First-principles data

Crystal	Symmetry	Case	Method	Average outward displacement of the defect's nearest neighbors [angstrom]	Maximum host-atom displacement [angstrom]
Ta2Nb3N5	P-6m2	neutral Nb vacancy (VNb) (site 1 of 2), 40 atoms/cell	r2SCAN	0.074	0.159
HfNbAl6	C2/m	neutral Nb antisite on the Hf site (NbHf), 48 atoms/cell	PBE	-0.022	0.035
4H-germanium carbide	-	neutral C vacancy (VC) (site 1 of 2), -2% biaxial strain in the (0001) plane, 32-atom supercell	PBEsol	-0.035	0.053
GeBiSbTe4	R3m	neutral Bi vacancy (VBi), 28 atoms/cell	rev-vdW-DF2	-0.065	0.307
Ga2PSb	P3m1	neutral Ga antisite on the P site (GaP), 36 atoms/cell	PBE	-0.007	0.045
Rh6PbGe	P-6m2	neutral Rh vacancy (VRh) (site 1 of 2), 24 atoms/cell	PBE	-0.025	0.137
Nb4C2PS	P-6m2	neutral S vacancy (VS), +2.4% biaxial strain in the (0001) plane, 32-atom supercell	PBE	0.016	0.060
Sc3GaC	Pm-3m	neutral Ga vacancy, 35-atom cell	PBE	0.085	0.100
ZrSiO	P4/nmm	neutral O vacancy (VO), 24 atoms/cell	r2SCAN	0.026	0.074
Ge2BiSbTe5	Cm	neutral Bi vacancy (VBi), 36 atoms/cell	PBEsol	-0.022	0.505
RbLuO2	R-3m	neutral Lu vacancy (VLu), 28 atoms/cell	r2SCAN	0.336	0.342
TiVGe4	F222	neutral Ti vacancy (Vac_Ti), 36 atoms/cell	r2SCAN	-0.072	0.159
GaAlNAs	R3m	neutral As-on-N antisite, 28-atom cell	PBEsol	0.464	0.464
Zr2TaC	P6_3/mmc	neutral Zr vacancy (VZr), 32 atoms/cell	r2SCAN	0.124	0.180
D023 zirconium trialuminide	-	neutral Zr antisite on the Al site (ZrAl) (site 1 of 3), 40 atoms/cell	r2SCAN	0.044	0.084
Li4Mg2PbSn	R-3m	neutral Li antisite on the Sn site (LiSn), 32 atoms/cell	PBE	0.036	0.038
AgCuIn2S4	I-4	neutral Ag antisite on the Cu site (AgCu), 32 atoms/cell	PBE	0.188	0.195
TiMoSe2Te2	P3m1	neutral Ti vacancy (VTi), 24 atoms/cell	rev-vdW-DF2	0.049	0.142
zinc-blende InP	F-43m	neutral In vacancy, 32-atom cell	PBE	-0.140	0.140
Ti2CN	Pmmn	neutral C vacancy (VC), 32 atoms/cell	r2SCAN	0.109	0.123
HfTi7Si8	Pm	neutral Ti vacancy (site 2 of 7), 32-atom cell	r2SCAN	-0.061	0.121
C15b ZrNi5	-	neutral Ni vacancy (VNi) (16-fold site), 24 atoms/cell	PBE	0.016	0.030
SiO2	P6322	neutral Si vacancy, 36-atom cell	PBE	-0.005	0.224
ScAlN2	P4/mmm	neutral N vacancy (VN) (next to 2 Al and 4 Sc), 32 atoms/cell	PBEsol	0.054	0.112
GaAl5N6	P31m	neutral N vacancy (VN) (site 1 of 3), 36 atoms/cell	r2SCAN	-0.040	0.084
CrNb3S6	P6_322	neutral Nb vacancy (VNb) (site 1 of 2), 40 atoms/cell	PBEsol	-0.019	0.106
Ga2AlSb3	P3m1	neutral Sb vacancy (VSb) (next to 4 Ga), 24 atoms/cell	PBEsol	-0.286	0.923
Co4Al3Fe	Im-3m	neutral Fe vacancy (VFe), 32 atoms/cell	PBE	0.010	0.029
InAlO3	P6_3/mmc	neutral Al vacancy (VAl), 30 atoms/cell	PBE	0.210	0.256
ZnSiO3 (zinc metasilicate)	Imm2	neutral Zn antisite on the Si site (ZnSi) (site 2 of 2), 30 atoms/cell	PBEsol	0.169	0.231
SnHfO4	Cmmm	neutral Hf vacancy, 24-atom cell	PBEsol	0.145	0.169
RbNbSe3	Pm	neutral Nb vacancy (VNb), 30 atoms/cell	PBEsol	-0.348	1.896